DFT results

crystal	space group	functional	remark	result
La-Au-In-Sn compound La<sub>3</sub>Au<sub>4</sub>InSn<sub>2</sub>	P3m1, #156	DFT (r2SCAN)	-	energy of formation -0.85 eV/atom
KGe2V3O9	Cmcm	r²SCAN+U	the magnetic order is undecided	net moment 0.00 μB/atom
strontium titanium bismuth oxide (SrTi<sub>2</sub>Bi<sub>2</sub>O)	P4/mmm, #123	PBEsol+DMFT at 600 K with a fixed double counting, paramagnetic	-	paramagnet's gap by DMFT 0.0 eV; mass enhancement by DMFT 1.4; electronic heat capacity coefficient γ by DMFT, per formula unit 12.6 mJ/(mol K²); largest instantaneous local moment along one axis by DMFT 1.56 μB; paramagnet's largest lasting local moment along one axis by DMFT 0.3 μB
TaOF3	Immm	r²SCAN+rVV10	-	density 6.72 g/cm³; cohesive energy 6.11 eV/atom